PBEsol gives Li$_2$CuIn (Fm$\bar{3}$m, no. 225) a lowest Γ-point phonon frequency excluding acoustic modes (imaginary reported as negative) of 89.97 cm^-1.

LDA predicts that ZrTaC$_2$ (R$\bar{3}$m, no. 166) (sheared by +3% between the [1$\bar{1}$00] and [0001] axes) has a computed energy gap of 0.00 eV.

PBEsol predicts that Ba3ZrSn2O9 (P4/mmm) (+2.4% biaxial strain in the (001) plane, other dimensions held) has a computed minimum direct band gap of 0.922 eV.

PBEsol predicts that HgInGaTe$_4$ (Aem2, no. 39) has an atomic volume of 32.7 Å^3/atom.